[rev-vdW-DF2] hydrogen interstitial in the subsurface region of Cu(111), H in its lowest-energy position at 2.15–4.3 Å depth, 2.0 atoms nm⁻² (remark: this method missed its lab check on pure metals): energy change per hydrogen atom absorbed from H2 gas (negative if energy is released) = 0.50 eV, E − E(H on surface) = 0.71 eV
[r2SCAN+rVV10 on rescaled rev-vdW-DF2 geometries] nitrogen interstitial in the subsurface region of Ru(10-10), N areal density 1.4 nm⁻², energetically preferred site in the top 2.15 Å of the solid (remark: the same calculation in rev-vdW-DF2 missed its lab check on pure metals): absorption energy of N relative to NH3(g) − 3/2 H2(g) (negative = exothermic) = 1.83 eV, E − E(N on surface) = 1.64 eV
[rev-vdW-DF2] oxygen interstitial in the subsurface region of Ir(111), O in its lowest-energy position at 2.15–4.3 Å depth, 1.7 atoms nm⁻² (remark: this method missed its lab check on pure metals): O incorporation energy referenced to gaseous H2O minus H2 (negative means exothermic) = 4.49 eV, E − E(O on surface) = 4.05 eV